Simulation summary

We ran r2SCAN with half a core hole on an O atom (of a hydroxyl; neighbours In at 2.12 Å (which has 6 O), In at 2.14 Å (6 O); H at 0.980 Å; 0.98 Å from the defect) at interstitial H (charge +1; as a hydroxyl; nearest metals Ga at 2.5 Å, Ga at 2.5 Å, In at 2.7 Å, In at 2.7 Å and In at 3.0 Å) in a-InGaZnO4 (cooling rate 3 K/ps) (broadened by 1 eV, energy scale aligned to the experimental peak of ZnO) (remark: such values missed their lab check; a learned potential made the glass) and found that its O K-edge absorption onset at a cross section of 0.25 Mb is 533.58 eV, its centroid energy of the O K-edge absorption spectrum between 528 and 548 eV is 540.08 eV, its energy position of peak 1 of 2 in the O K-edge X-ray absorption near-edge structure is 535.1 eV and its energy of the 2nd of 2 maxima in the oxygen K-edge X-ray absorption spectrum is 539.8 eV.